Simulation summary

| crystal | space group | system | functional | remark | energy of formation [eV] |
|---|---|---|---|---|---|
| intermetallic ZrCoZnIn | F-43m | neutral vacant In site (Va$_{\mathrm{In}}$), 32-atom supercell, elemental reference states | hybrid DFT (HSE06) | doubtful: it includes the strain energy of another functional's geometry | 1.23 |
| Sc$_3$ZnO (scandium zinc oxide) | P6$_3$/m | neutral interstitial N atom (N$_{\mathrm{i}}$), 30-atom supercell, elemental reference states | hybrid DFT (HSE06) | doubtful: it includes the strain energy of another functional's geometry | -2.35 |